| crystal | case | theory | remark | segregation energy from the ninth atomic layer to the top atomic layer (a covered site) (negative if favourable) [eV] |
|---|---|---|---|---|
| H-covered GaP(001)-2×2 | neutral Bi atom on P's site, every dimer bearing a single H, lateral cell area of 1.18 nm² | ωB97M-V//r2SCAN+rVV10 | r2SCAN+rVV10 missed its lab check; includes a rearrangement of the surface | -0.36 |